Simulation summary

Q: What does r2SCAN give for Mg2SeS in R-3m?
A: The band edge's slope at 300 K (valence edge at a fixed lattice) is 0.35 meV/K, the band edge's zero point shift (valence edge at a fixed lattice) is 115 meV and the band edge's shift at 300 K (valence edge at a fixed lattice) is 178 meV.

Task: estimate the r2SCAN result for rhombohedral Al4C3 in R-3m, no. 166.
Answer: band edge's slope at 300 K (valence edge at a fixed lattice) 0.17 meV/K, band edge's zero point shift (valence edge at a fixed lattice) 128 meV and band edge's shift at 300 K (valence edge at a fixed lattice) 155 meV

Q: What does r2SCAN give for SrSiO3 in P-1?
A: The band edge's slope at 300 K (conduction edge at a fixed lattice) is -0.39 meV/K, the band edge's zero point shift (conduction edge at a fixed lattice) is -202 meV and the band edge's shift at 300 K (conduction edge at a fixed lattice) is -269 meV.

Task: estimate the r2SCAN result for orthorhombic BaSi2O5.
Answer: band edge's slope at 300 K (valence edge at a fixed lattice) 0.97 meV/K, band edge's zero point shift (valence edge at a fixed lattice) 445 meV and band edge's shift at 300 K (valence edge at a fixed lattice) 641 meV

Task: estimate the r2SCAN result for BeCdGe2As4 in I-4, no. 82.
Answer: band edge's slope at 300 K (conduction edge at a fixed lattice) -0.16 meV/K, band edge's zero point shift (conduction edge at a fixed lattice) -23 meV and band edge's shift at 300 K (conduction edge at a fixed lattice) -56 meV

Task: estimate the r2SCAN result for α-Ga4GeO8 in C2/m, no. 12.
Answer: band edge's slope at 300 K (conduction edge at a fixed lattice) -0.23 meV/K, band edge's zero point shift (conduction edge at a fixed lattice) -154 meV and band edge's shift at 300 K (conduction edge at a fixed lattice) -189 meV

Task: estimate the r2SCAN result for ordered Ga0.5Al0.5N in Pmc2_1, no. 26.
Answer: band edge's slope at 300 K (conduction edge at a fixed lattice) -0.18 meV/K, band edge's zero point shift (conduction edge at a fixed lattice) -124 meV and band edge's shift at 300 K (conduction edge at a fixed lattice) -152 meV

Task: estimate the r2SCAN result for pyrite-type RuTe2.
Answer: band edge's slope at 300 K (valence edge at a fixed lattice) 0.40 meV/K, band edge's zero point shift (valence edge at a fixed lattice) 60 meV and band edge's shift at 300 K (valence edge at a fixed lattice) 143 meV

Task: estimate the r2SCAN result for SrS3 in P-42_1m, no. 113.
Answer: band edge's slope at 300 K (conduction edge at a fixed lattice) -0.47 meV/K, band edge's zero point shift (conduction edge at a fixed lattice) -105 meV and band edge's shift at 300 K (conduction edge at a fixed lattice) -198 meV

Q: What does r2SCAN give for orthorhombic-I HfO2 in Pbca?
A: The band edge's slope at 300 K (conduction edge at a fixed lattice) is -0.18 meV/K, the band edge's zero point shift (conduction edge at a fixed lattice) is -210 meV and the band edge's shift at 300 K (conduction edge at a fixed lattice) is -233 meV.

Task: estimate the r2SCAN result for ordered Ba0.5Sr0.5TiO3 in I4mm, no. 107.
Answer: band edge's slope at 300 K (valence edge at a fixed lattice) 0.05 meV/K, band edge's zero point shift (valence edge at a fixed lattice) 229 meV and band edge's shift at 300 K (valence edge at a fixed lattice) 216 meV

Task: estimate the r2SCAN result for Sr2BN2F in Pnma, no. 62.
Answer: band edge's slope at 300 K (conduction edge at a fixed lattice) -0.40 meV/K, band edge's zero point shift (conduction edge at a fixed lattice) -177 meV and band edge's shift at 300 K (conduction edge at a fixed lattice) -242 meV